- Ta at the hcp Ru Σ7 (21-30)[0001] symmetric tilt GB, A = 0.61 nm² per solute: r2SCAN (remark: not checked against measurements; the host has moments that may be an artifact) free-surface segregation energy from a substitutional site in bulk Ru (negative if bound) (solute left where the cleavage finds it) -0.34 eV